| crystal | space group | theory | remark | energy of mixing from S and Se in the P3121 structure [meV/atom] |
|---|---|---|---|---|
| monoclinic Se2S | C2 | PBE+D3(BJ) | doubtful: the cell and its end members may not have kept one structure | 24.54 |